At the scalar-relativistic LDA level, a neutral Cs atom interacting with a neutral Hg atom in vacuum (lowest electronic state found, unrestricted calculation) (remark: unlike r2SCAN's) shows a N↑ − N↓ at 0.8 Å separation of 3.
At the r2SCAN+rVV10 level, an isolated slab with 5 metal-atom layers built from bulk P42/nmc HfO₂ in the (101) orientation (hkl in the 3.6 × 3.6 × 5.2 Å cell setting, NH-for-O substitution at 2 per 45 Å² on each face) (remark: not checked against measurements; it may have no barrier to the lower form; sensitive to the arrangement of H; only metastable; the k-mesh can miss a band edge) shows a mean IE of the two faces of 5.54 eV, an average electron affinity (EA) of the top and bottom surfaces of 1.48 eV and a calculated energy gap (counting any surface states) of 4.1 eV.
At the rev-vdW-DF2//r2SCAN+rVV10 level, the etch step *NbCl2 + *Cl → NbCl3(g) (the Nb is an adatom, and takes Cl from the terrace) on Nb(110) with a terrace Cl density of 0.8 per nm² (A = 1.23 nm² per surface cell) (remark: not checked against measurements; the open-shell product is less sure) shows a net reaction energy after product desorption of 5.69 eV, an E_des of the gaseous product of 5.17 eV and a desorption energy of the gas-phase product from its most stable adsorbed configuration found of 5.32 eV.
According to ωB97X-D3(BJ), gaseous Sc(SH)3 (name: tris(sulfanyl)scandium) has a Sc Hirshfeld charge of 0.58 e and a Hirshfeld charge of each hydrosulphide ligand of -0.19 e.
At the HSE06-D3(BJ)//r2SCAN+rVV10 level, the reaction C (adatom) + Ge (top layer) → C (top layer) + Ge (adatom) (incorporation of an adatom) on 2×1-reconstructed clean Ge(001) (lateral cell area of 2.56 nm²) (remark: not checked against measurements; includes a rearrangement of the surface) shows a ΔE of incorporation (negative = energetically favorable) of -0.83 eV.
According to HSE06 on r2SCAN geometries, a Ga atom (bonded to 4 O at 1.81 to 1.88 Å) (the lower in coupling of 2 such) in non-crystalline In-Ga oxide of metal composition In:Ga = 1:2 (quenched, defect-free, sample ID 1) (remark: such values missed their lab check; a learned potential made the glass) has a quadrupole interaction constant C_Q of the ⁷¹Ga nucleus of -13.3 MHz.
According to r2SCAN+rVV10, the etch step (*Si)GeHCl2 + H2O(g) → *SiH + GeHCl2(OH)(g) (H2O breaking the last Ge-Si back bond) on slab of Si(111) whose top-layer atoms are each capped with one H (1.15 nm² slab model) (remark: this method missed its lab check on barriers) has an energy barrier from the adsorbed reactants to the transition state of 2.02 eV, a transition state energy ETS referenced to the free reactants of 1.75 eV and an E(TS) − E(adsorbed products) of 1.71 eV.
At the harmonic transition-state theory on RPBE//rev-vdW-DF2 level, HCl* → Cl* + H* on Al/Sc-terminated Al₃Sc(111) (remark: the path may rise further; probably too high; only an estimate, as no saddle converged) shows a log10 of the forward rate constant in s⁻¹ at 200 °C of 12.8, a log10 of the forward rate constant in s⁻¹ at 300 °C of 12.7, a log10 of the forward rate constant in s⁻¹ at 400 °C of 12.7, a log10 kb (s⁻¹ per site, unit coverages) at 300 °C of 0.2 and a log10 of the reaction probability per gas-surface collision at 300 °C of -0.9.
According to r2SCAN on r2SCAN+rVV10 geometries, intact adsorbed SiPh(OMe)3 on amorphous SiO₂ with a surface OH density of 4.1 nm⁻² (adsorption density 0.69 nm⁻²) (remark: one small patch, and a learned potential made the glass; the surface is metastable, as it has a lower form) has an adsorbate-induced VL shift vs. the surface before adsorption of -0.40 eV.
At the DFT-HSE06 level, V_O–S complex near the a-Al₂O₃/a-InGaZnO₄ interface (2.4 angstroms inside the InGaZnO₄ (amorphous) from interface 1) (remark: one site in one model; the glass itself may hold the carrier; includes a wider rearrangement of the stack; this method missed its lab check) shows a thermodynamic transition level ε(+4/0) relative to the valence band maximum of amorphous InGaZnO₄ of 1.79 eV and a thermodynamic transition level ε(+2/0) relative to the valence band maximum of amorphous InGaZnO₄ of 1.76 eV.
According to DFT-r2SCAN, an O atom (bonded to 2 Ga and 1 Zn; 3.66 Å from the defect) at interstitial H (charge +1; as a hydroxyl; nearest metals Ga at 2.4 Å, Zn at 2.6 Å, Zn at 2.8 Å, Ga at 2.8 Å and In at 3.0 Å) in amorphous phase of In-Ga-Zn-O with 1:1:2 cation stoichiometry (remark: such values missed their lab check; a learned potential made the glass) has a ¹⁷O C_Q of -3.99 MHz and a quadrupole asymmetry parameter η of 0.87.
At the ωB97X-D3(BJ) level, gaseous BEt3⁺ (doublet, cation of: triethylborane) shows a zero-point energy EZP of 5.376 eV.